* α-quartz SiO2, B(i) center, spin state with total moment 0 μB for defect charge +1 and 1 μB for defect charge 0, metastable form of the defect at charge +1: DD-r²SCAN (remark: one charge is never the lowest (negative U)) transition level above valence band (+1/0) 6.30 eV, transition level below conduction band (+1/0) 4.28 eV
* AlInP2 (space group P-4m2, tetragonal), Li(Al) center: DD-RSH-CAM transition level above valence band (-1/-2) 0.58 eV, transition level below conduction band (-1/-2) 1.79 eV